{"formula": "Zr5Pd9P7", "sg": "Amm2", "case": "r2SCAN structure, axes a < c < b", "xc": "PBEsol + Boltzmann transport with a constant mean free path", "remark": "the same calculation in r2SCAN missed its lab check; a component's sign depends on the scattering that is assumed", "295 K ordinary Hall coeff. (low field, B along a, − for electrons, + for holes) [×10⁻¹⁰ m³/C]": 6.20, "295 K ordinary Hall coeff. (low field, B along b, − for electrons, + for holes) [×10⁻¹⁰ m³/C]": -3.59, "normal Hall coefficient at 295 K in a weak magnetic field parallel to c (negative for n-type conduction) [×10⁻¹⁰ m³/C]": 36.4, "295 K ordinary Hall coeff. (low field, avg. over directions, − for electrons, + for holes) [×10⁻¹⁰ m³/C]": 13.0}
{"formula": "intermetallic CaAuCd", "sg": "Pnma", "case": "r2SCAN-relaxed structure, b < a < c", "xc": "r2SCAN + Boltzmann transport with a constant mean free path", "remark": "this method missed its lab check; a component's sign depends on the scattering that is assumed; the bands' parts of the mean Hall coefficient nearly cancel, so unequal scattering could change even its sign", "295 K ordinary Hall coeff. (low field, B along a, − for electrons, + for holes) [×10⁻¹⁰ m³/C]": 3.04, "295 K ordinary Hall coeff. (low field, B along b, − for electrons, + for holes) [×10⁻¹⁰ m³/C]": -2.13, "normal Hall coefficient at 295 K in a weak magnetic field parallel to c (negative for n-type conduction) [×10⁻¹⁰ m³/C]": 1.43, "295 K ordinary Hall coeff. (low field, avg. over directions, − for electrons, + for holes) [×10⁻¹⁰ m³/C]": 0.778}